Calculated properties

| compound | method | remark | p-SBH [eV] |
|---|---|---|---|
| PoO2(110) (Fm-3m) covered by Pd4Se(110) (P-421c) | r²SCAN+rVV10 with HSE06 band edges | this method failed a lab check: a barrier's change between two metals on one substrate | 1.85 |
| Ni3Sc on amorphous HfO2 | r²SCAN with HSE06 band edges | a learned potential made the glass; doubtful | 4.002 |